According to AM05, Mo1 Si6 W2 (001) [No. 12] (d_slab = 17.9 Å) has a work function Φ of 4.01 eV.